MACE-MPA-0+D3(BJ) (machine-learned potential) gives HfGeO₄ (Pmn2₁, orthorhombic) a heat of formation of -2.77 eV per atom.
AM05 predicts that CoMgCr₄O₈ (F4̄3m, cubic) (remark: not the ground state; doubtful: it includes the strain energy of another functional's geometry) has a heat of formation of -1.85 eV per atom.